First-principles data

[r2SCAN] copper magnesium molybdenum nitride CuMgMo₂N₃ (P1, triclinic): formation energy per atom = -0.67 eV per atom
[r2SCAN+rVV10] B₈O₃S₆ (C2, monoclinic), no spin: formation energy per atom = -1.08 eV per atom
[r2SCAN] gallium tantalum oxide Ga₂TaO₅ (P2₁/c, monoclinic): formation energy per atom = -2.41 eV per atom
[r2SCAN] intermetallic Y₂Ti₃Ni (R3̄m, rhombohedral): formation energy per atom = 0.07 eV per atom
[r2SCAN] BeCr2O4 (Fd-3m): formation energy per atom = -2.54 eV per atom
[rev-vdW-DF2] cesium barium titanium selenide Cs₂BaTiSe₅ (P2₁2₁2₁, orthorhombic): formation energy per atom = -1.36 eV per atom
[r2SCAN] intermetallic MnCoSn (Cmcm, orthorhombic): formation energy per atom = -0.02 eV per atom
[r2SCAN] copper vanadium oxide Cu₂VO₅ (P3̄m1, trigonal): formation energy per atom = -1.17 eV per atom